First-principles data

- Y8AsP3Te4 (R-3m), La substituting for Y (next to 1 As, 2 P and 3 Te), 1 in 16: DFT-PBEsol density of states N(E) averaged over approximately E_F ± 0.4 eV 0.352 states/eV per atom
- Hf2TaSe4Te2 (P3m1), neutral Se vacancy (site 2 of 4), 36-atom cell: rVV10 density of states N(E) averaged over approximately E_F ± 0.4 eV 0.473 states/eV per atom
- hexagonal Pt₂Si₃ (P6₃/mmc), Fe incorporated on the Si sublattice (Fe_Si) (6-fold site), 16.7% Fe substitution: DFT-PBEsol density of states N(E) averaged over approximately E_F ± 0.4 eV 0.398 states/eV per atom, spin polarization ratio near the Fermi energy -1.43 %, total spin moment per cell 2.843 μB, maximum local spin moment 2.937 μB
- tetragonal Ca₂InGaN₂ (P4mm), Sn incorporated on the Ga sublattice (Sn_Ga), 1/4 substitution: HSE12s (remark: doubtful) density of states N(E) averaged over approximately E_F ± 0.4 eV 0.081 states/eV per atom
- monoclinic Hf₄NbS₁₀ (C2/m), Cl incorporated on the S sublattice (Cl_S) (site 3 of 5), 1/30 substitution: r²SCAN+D3(BJ) (remark: doubtful: the average over energy may be far from the value at the Fermi level itself, and can even change the other way) density of states N(E) averaged over approximately E_F ± 0.4 eV 0.202 states/eV per atom
- trigonal Ba₃CaSn₂O₉ (P-3m1): v2-sregTM density of states N(E) averaged over approximately E_F ± 0.4 eV 0.818 states/eV per atom
- alpha-SnO (P4/nmm), B substituting for Sn, 1 in 16: HSE06+D3(BJ) density of states N(E) averaged over approximately E_F ± 0.4 eV 0.083 states/eV per atom
- monoclinic Sc₄IrCuAuIn (P2/m): DFT-HSE06 density of states N(E) averaged over approximately E_F ± 0.4 eV 0.454 states/eV per atom, alloy formation enthalpy from the R-3m parent compounds Sc₄IrCu₂In and Sc₄IrAu₂In -1.551 meV per atom
- tetragonal Ba₂TiRuO₆ (P4/mmm), neutral vacancy on the O sublattice (V_O) (next to 1 Ru and 1 Ti), calculated in a cell of 40 atoms: DFT-HSE06 density of states N(E) averaged over approximately E_F ± 0.4 eV 0.255 states/eV per atom
- trigonal Sr₂Au₃Al₆ (P31m), Ca incorporated on the Sr sublattice (Ca_Sr), 1/6 substitution: r²SCAN+rVV10 density of states N(E) averaged over approximately E_F ± 0.4 eV 0.382 states/eV per atom
- tetragonal Nb₂Ni₉Cu (P4/mmm): r²SCAN+rVV10 density of states N(E) averaged over approximately E_F ± 0.4 eV 0.670 states/eV per atom
- Ga2Al3N3P2 (R3m), S substituting for P (next to 1 Al and 3 Ga), 1 in 8: DFT-HSE06 density of states N(E) averaged over approximately E_F ± 0.4 eV 0.069 states/eV per atom
- tetragonal Y₂Pt₃PdGe₄ (P-4m2), neutral vacancy on the Ge sublattice (V_Ge) (site 3 of 3), calculated in a cell of 30 atoms: r²SCAN+D3(BJ)-ATM density of states N(E) averaged over approximately E_F ± 0.4 eV 0.452 states/eV per atom
- monoclinic Fe₂Co₃Sb₄ (Cm): DFT-r2SCAN density of states N(E) averaged over approximately E_F ± 0.4 eV 0.605 states/eV per atom, spin polarization ratio near the Fermi energy -22.20 %, maximum local spin moment 2.935 μB
- trigonal HfSn₃S₇Te (P3m1): GAM density of states N(E) averaged over approximately E_F ± 0.4 eV 0.149 states/eV per atom
- skutterudite BaPt₄Ge₁₂, Al incorporated on the Pt sublattice (Al_Pt), 1/8 substitution: DFT (LDA) density of states N(E) averaged over approximately E_F ± 0.4 eV 0.461 states/eV per atom
- monoclinic Au₇AgSn₂Sb₂ (C2/m), neutral vacancy on the Sb sublattice (V_Sb), calculated in a cell of 24 atoms: BEEF-vdW density of states N(E) averaged over approximately E_F ± 0.4 eV 0.380 states/eV per atom
- tetragonal Ag₅Cu₄ (I4/mmm), Ni incorporated on the Cu sublattice (Ni_Cu) (8-fold site), 25% Ni substitution: DFT-HSE06 density of states N(E) averaged over approximately E_F ± 0.4 eV 0.253 states/eV per atom
- orthorhombic Ti₃HfCN₃ (Amm2), neutral vacancy on the N sublattice (V_N) (next to 1 Hf and 5 Ti), calculated in a cell of 32 atoms: r²SCAN+SOC density of states N(E) averaged over approximately E_F ± 0.4 eV 0.364 states/eV per atom
- Ba2MgPd4In3 (C222), Sr substituting for Ba, 1 in 6: DFT-HSE06 density of states N(E) averaged over approximately E_F ± 0.4 eV 0.437 states/eV per atom
- AgGa2Al3 (C2/m): mBEEF (remark: doubtful) density of states N(E) averaged over approximately E_F ± 0.4 eV 0.378 states/eV per atom
- tetragonal EuGa₄ (I4/mmm), neutral antisite Ga on the Eu sublattice (Ga_Eu), calculated in a cell of 25 atoms: DFT-HSE06 (remark: doubtful) density of states N(E) averaged over approximately E_F ± 0.4 eV 0.194 states/eV per atom
- tetragonal Zr₃Sb₄ (I4/mmm), Hf incorporated on the Zr sublattice (Hf_Zr) (14-fold site), 1/15 substitution: DFT-HSE06 density of states N(E) averaged over approximately E_F ± 0.4 eV 0.395 states/eV per atom
- monoclinic Ti₄TaW₁₃ (Cm), long dopant–dopant distance: DFT-HSE06 density of states N(E) averaged over approximately E_F ± 0.4 eV 0.622 states/eV per atom
- tetragonal MgLa₂CoC (P4/mmm): DFT-HSE06 density of states N(E) averaged over approximately E_F ± 0.4 eV 0.515 states/eV per atom
- rhombohedral Mo₂Mn₃Fe (R-3m): DFT-PBEsol (remark: doubtful: the average over energy may be far from the value at the Fermi level itself, and can even change the other way) density of states N(E) averaged over approximately E_F ± 0.4 eV 1.227 states/eV per atom
- cubic Mg₄Bi₃ (I-43d): DFT (LDA) density of states N(E) averaged over approximately E_F ± 0.4 eV 0.503 states/eV per atom
- Fe3Al (Fm-3m), Ga substituting for Fe (next to 8 Fe), 16.7% Ga: optB86b-vdW density of states N(E) averaged over approximately E_F ± 0.4 eV 1.061 states/eV per atom, spin polarization ratio near the Fermi energy 5.26 %, total spin moment per cell 2.515 μB, maximum local spin moment 1.999 μB
- tetragonal WPt₆In (P4/mmm), Ga incorporated on the In sublattice (Ga_In), 1/4 substitution: DFT-PBEsol density of states N(E) averaged over approximately E_F ± 0.4 eV 0.645 states/eV per atom
- orthorhombic WRu (Pmma): MS-B86bl density of states N(E) averaged over approximately E_F ± 0.4 eV 1.041 states/eV per atom
- ZrTi3N4 (Pmmm): DFT (LDA) density of states N(E) averaged over approximately E_F ± 0.4 eV 0.416 states/eV per atom
- trigonal TiMoTe₄ (P-3m1): rev-vdW-DF2 density of states N(E) averaged over approximately E_F ± 0.4 eV 0.425 states/eV per atom